| compound | space group | method | remark | mixing enthalpy with respect to P$\bar{3}$1c Zr$_{3}$O and P$\bar{3}$1c Zr$_{3}$N [meV atom⁻¹] |
|---|---|---|---|---|
| Zr6ON | P312 | DFT-LDA | doubtful: it includes the strain energy of another functional's geometry | -0.722 |